{"compound": "fluorinated wurtzite ZnO(0001), with 5.6 bridging F per nm², after replacing 2.8 O per nm² by 2 F each", "system": "reaction O(surface) + 2 HF(g) → 2 F(surface) + H2O(g), 1.08 nm² cell", "method": "r2SCAN+rVV10", "remark": "not checked against measurements; a rebuilt layer, which a real surface needn't reach; the polar slab has an unscreened field", "average reaction energy from zero to this coverage [eV]": -1.83, "incremental reaction energy, averaged from 1.9 per nm² up to this coverage [eV]": -1.78}